First-principles data

Calculations on wurtzite GaN with Be on 16.7% of the cation sites and Hf on 16.7% of the cation sites (stress-free, one quasi-random Ga32Be8Hf8N48 cell, single domain) with r²SCAN (remark: not checked against measurements) yield an elastic modulus C11 of 302 GPa, an elastic modulus C12 of 131 GPa, an elastic modulus C13 of 119 GPa, an elastic modulus C33 of 283 GPa and an elastic modulus C44 of 89 GPa.
Calculations on Sr-Hf co-doped wurtzite GaN with 8.33% Sr and 8.33% Hf on the cation sites (cell and ions relaxed to zero stress, one Ga40Sr4Hf4N48 SQS cell, single ferroelectric domain) with r²SCAN (remark: not checked against measurements) yield an elastic modulus C11 of 285 GPa, an elastic modulus C12 of 126 GPa, an elastic modulus C13 of 102 GPa, an elastic modulus C33 of 294 GPa and an elastic modulus C44 of 78 GPa.
Calculations on polar orthorhombic (Pca21) Hf0.5Zr0.5O2 with Sc on 6.25% of the cation sites and H on 3.12% of the anion sites (stress-free, one quasi-random Hf15Zr15Sc2O62H2 cell, single domain, axis 1 the long one and 3 along the polarization as counted from fluorite) with DFT-LDA (remark: not checked against measurements) yield an elastic modulus C11 of 406 GPa, an elastic modulus C22 of 394 GPa, an elastic modulus C33 of 386 GPa, an elastic modulus C23 of 135 GPa, an elastic modulus C13 of 130 GPa and an elastic modulus C12 of 164 GPa.
With GGA-PBEsol, we obtain for wurtzite ZnO with Na on 16.7% of the cation sites and B on 16.7% of the cation sites (stress-free, one quasi-random Zn32Na8B8O48 cell, single domain) (remark: not checked against measurements) an elastic modulus C11 of 135 GPa, an elastic modulus C12 of 73 GPa, an elastic modulus C13 of 61 GPa, an elastic modulus C33 of 133 GPa and an elastic modulus C44 of 30 GPa.
Calculations on polar orthorhombic (Pca21) Hf0.25Zr0.75O2 with Al on 6.25% of the cation sites and compensating vacancies on 1.56% of the O sites (σ = 0, Zr23Hf7Al2O63 SQS (one configuration), monodomain, direction 1 = longest axis, direction 3 = +P defined from the fluorite structure) with DFT-LDA (remark: not checked against measurements) yield an elastic modulus C11 of 349 GPa, an elastic modulus C22 of 394 GPa, an elastic modulus C33 of 395 GPa, an elastic modulus C23 of 137 GPa, an elastic modulus C13 of 113 GPa and an elastic modulus C12 of 143 GPa.
Calculations on charge-compensated La/Y co-doped polar orthorhombic HfO2 (Pca2_1) with La on 3.12% and Y on 3.12% of cation sites and vacancies on 1.56% of O sites (σ = 0, Hf30LaYO63 SQS (one configuration), monodomain, direction 1 = longest axis, direction 3 = +P defined from the fluorite structure) with HSE (remark: not checked against measurements) yield an elastic modulus C11 of 359 GPa, an elastic modulus C22 of 390 GPa, an elastic modulus C33 of 390 GPa, an elastic modulus C23 of 124 GPa, an elastic modulus C13 of 103 GPa and an elastic modulus C12 of 136 GPa.
With DFT-LDA, we obtain for Li-Y co-doped wurtzite ZnO with 8.33% Li and 8.33% Y on the cation sites (cell and ions relaxed to zero stress, one Zn40Li4Y4O48 SQS cell, single ferroelectric domain) (remark: not checked against measurements) an elastic modulus C11 of 184 GPa, an elastic modulus C12 of 116 GPa, an elastic modulus C13 of 104 GPa, an elastic modulus C33 of 173 GPa and an elastic modulus C44 of 33 GPa.
Calculations on polar orthorhombic (Pca21) Hf0.5Zr0.5O2 with La on 12.5% of the cation sites and Mo on 6.25% of the cation sites (stress-free, one quasi-random Hf13Zr13La4Mo2O64 cell, single domain, axis 1 the long one and 3 along the polarization as counted from fluorite) with r2SCAN+rVV10 (remark: not checked against measurements) yield an elastic modulus C11 of 264 GPa, an elastic modulus C22 of 333 GPa, an elastic modulus C33 of 332 GPa, an elastic modulus C23 of 126 GPa, an elastic modulus C13 of 91 GPa and an elastic modulus C12 of 114 GPa.
Calculations on polar orthorhombic (Pca21) ZrO2 with Sn on 6.25% of the cation sites ((001) film at -2% biaxial strain, one quasi-random Zr30Sn2O64 cell, single domain, axis 1 the long one and 3 along the polarization as counted from fluorite) with GGA-PBEsol (remark: not checked against measurements) yield an elastic modulus C11 of 420 GPa, an elastic modulus C22 of 377 GPa, an elastic modulus C33 of 389 GPa, an elastic modulus C23 of 143 GPa, an elastic modulus C13 of 130 GPa and an elastic modulus C12 of 188 GPa.
With r²SCAN, we obtain for polar orthorhombic (Pca21) ZrO2 with Tm on 6.25% of the cation sites and compensating vacancies on 1.56% of the O sites (σ = 0, Zr30Tm2O63 SQS (one configuration), monodomain, direction 1 = longest axis, direction 3 = +P defined from the fluorite structure) (remark: not checked against measurements) an elastic modulus C11 of 340 GPa, an elastic modulus C22 of 375 GPa, an elastic modulus C33 of 375 GPa, an elastic modulus C23 of 126 GPa, an elastic modulus C13 of 105 GPa and an elastic modulus C12 of 136 GPa.
With r²SCAN, we obtain for Mg-Hf co-doped wurtzite GaN with 16.7% Mg and 16.7% Hf on the cation sites ((0001) film, 0% biaxial strain, one Ga32Mg8Hf8N48 SQS, single-domain) (remark: not checked against measurements) an elastic modulus C11 of 286 GPa, an elastic modulus C12 of 128 GPa, an elastic modulus C13 of 109 GPa, an elastic modulus C33 of 253 GPa and an elastic modulus C44 of 80 GPa.
With r²SCAN, we obtain for polar orthorhombic (Pca21) HfO2 with K on 6.25% of the cation sites and compensating vacancies on 4.69% of the O sites (σ = 0, Hf30K2O61 SQS (one configuration), monodomain, direction 1 = longest axis, direction 3 = +P defined from the fluorite structure) (remark: not checked against measurements; the polar phase is strongly distorted) an elastic modulus C11 of 305 GPa, an elastic modulus C22 of 349 GPa, an elastic modulus C33 of 352 GPa, an elastic modulus C23 of 114 GPa, an elastic modulus C13 of 91 GPa and an elastic modulus C12 of 110 GPa.
With GGA-PBEsol, we obtain for polar orthorhombic (Pca21) HfO2 with Na on 6.25% of the cation sites and compensating vacancies on 4.69% of the O sites (σ = 0, Hf30Na2O61 SQS (one configuration), monodomain, direction 1 = longest axis, direction 3 = +P defined from the fluorite structure) (remark: not checked against measurements) an elastic modulus C11 of 287 GPa, an elastic modulus C22 of 370 GPa, an elastic modulus C33 of 382 GPa, an elastic modulus C23 of 131 GPa, an elastic modulus C13 of 102 GPa and an elastic modulus C12 of 133 GPa.
Calculations on polar orthorhombic (Pca21) Hf0.5Zr0.5O2 with Se on 1.56% of the anion sites (stress-free, one quasi-random Hf16Zr16O63Se cell, single domain, axis 1 the long one and 3 along the polarization as counted from fluorite) with GGA-PBEsol (remark: not checked against measurements) yield an elastic modulus C11 of 371 GPa, an elastic modulus C22 of 373 GPa, an elastic modulus C33 of 362 GPa, an elastic modulus C23 of 127 GPa, an elastic modulus C13 of 114 GPa and an elastic modulus C12 of 147 GPa.
With r2SCAN+rVV10, we obtain for polar orthorhombic (Pca21) ZrO2 with Mg on 3.12% of the cation sites, compensating vacancies on 1.56% of the O sites and uncompensated vacancies on 3.12% of the O sites (stress-free, one quasi-random Zr31MgO61 cell, single domain, axis 1 the long one and 3 along the polarization as counted from fluorite) (remark: not checked against measurements) an elastic modulus C11 of 338 GPa, an elastic modulus C22 of 368 GPa, an elastic modulus C33 of 360 GPa, an elastic modulus C23 of 122 GPa, an elastic modulus C13 of 106 GPa and an elastic modulus C12 of 134 GPa.
With DFT-LDA, we obtain for Sr-Ge co-doped wurtzite AlN with 25% Sr and 25% Ge on the cation sites (cell and ions relaxed to zero stress, one Al24Sr12Ge12N48 SQS cell, single ferroelectric domain) (remark: not checked against measurements) an elastic modulus C11 of 234 GPa, an elastic modulus C12 of 117 GPa, an elastic modulus C13 of 90 GPa, an elastic modulus C33 of 248 GPa and an elastic modulus C44 of 68 GPa.
Calculations on polar orthorhombic (Pca21) Hf0.5Zr0.5O2 with C on 1.56% of the anion sites and compensating vacancies on 1.56% of the O sites (stress-free, one quasi-random Hf16Zr16CO62 cell, single domain, axis 1 the long one and 3 along the polarization as counted from fluorite) with HSE (remark: not checked against measurements) yield an elastic modulus C11 of 354 GPa, an elastic modulus C22 of 421 GPa, an elastic modulus C33 of 420 GPa, an elastic modulus C23 of 137 GPa, an elastic modulus C13 of 107 GPa and an elastic modulus C12 of 138 GPa.
With GGA-PBEsol, we obtain for charge-compensated Al/Ti co-doped polar orthorhombic Hf0.5Zr0.5O2 (Pca2_1) with Al on 6.25% and Ti on 3.12% of cation sites and vacancies on 1.56% of O sites (σ = 0, Zr15Hf14Al2TiO63 SQS (one configuration), monodomain, direction 1 = longest axis, direction 3 = +P defined from the fluorite structure) (remark: not checked against measurements) an elastic modulus C11 of 311 GPa, an elastic modulus C22 of 377 GPa, an elastic modulus C33 of 381 GPa, an elastic modulus C23 of 132 GPa, an elastic modulus C13 of 101 GPa and an elastic modulus C12 of 132 GPa.
With r²SCAN, we obtain for cation-codoped polar orthorhombic ZrO2 containing Ca (6.25% of cation sites) and Ta (12.5% of cation sites) (σ = 0, Zr26Ta4Ca2O64 SQS (one configuration), monodomain, direction 1 = longest axis, direction 3 = +P defined from the fluorite structure) (remark: not checked against measurements) an elastic modulus C11 of 307 GPa, an elastic modulus C22 of 371 GPa, an elastic modulus C33 of 371 GPa, an elastic modulus C23 of 125 GPa, an elastic modulus C13 of 96 GPa and an elastic modulus C12 of 118 GPa.
Calculations on polar orthorhombic (Pca21) Hf0.5Zr0.5O2 with Ag on 6.25% of the cation sites and compensating vacancies on 4.69% of the O sites (σ = 0, Hf15Zr15Ag2O61 SQS (one configuration), monodomain, direction 1 = longest axis, direction 3 = +P defined from the fluorite structure) with r²SCAN (remark: not checked against measurements) yield an elastic modulus C11 of 283 GPa, an elastic modulus C22 of 362 GPa, an elastic modulus C33 of 379 GPa, an elastic modulus C23 of 129 GPa, an elastic modulus C13 of 107 GPa and an elastic modulus C12 of 131 GPa.